Computed values

optB88-vdW on rev-vdW-DF2 geometries predicts that an ordered monolayer of the amine C8H19N (R-NH2 → RNH2*, R = octyl) on bare tetragonal SrTiO3(001), TiO2-ended (3.3 molecules per square nanometre, with 1 in the computational cell) (remark: this kind of calculation missed its lab check; such changes were mostly too negative) has a work function change upon coating (vacuum level shift, no band bending) of -2.15 eV.